Simulation summary

indium zinc oxide (amorphous, 2 In per 1 Zn), O atom (bonded to 3 In and 1 Zn; 3.95 Å from the defect) at interstitial H (charge -1; as a hydroxyl; nearest metals In at 2.3 Å, Zn at 2.3 Å, In at 2.4 Å, In at 2.5 Å and In at 2.9 Å) | LAK on r²SCAN geometries (remark: such values missed their lab check; a learned potential made the glass; it may ionize in a larger cell; metals trap two of the electrons, and in HSE06 such forms are almost never as stable as charge +1; includes a lasting rearrangement of the glass; the sign means little, as η is near 1) | quadrupole coupling C_Q of ¹⁷O -0.66 MHz
aqueous [CrCl2(H2O)4]⁺, octahedral, quartet | B3LYP-D4/C-PCM with 12 explicit outer waters | mean bond length from Cr to Cl 2.369 Å | mean bond length from Cr to water 2.005 Å | number of hydrogen bonds donated to the outer waters 8 | number of hydrogen bonds accepted from the outer waters 4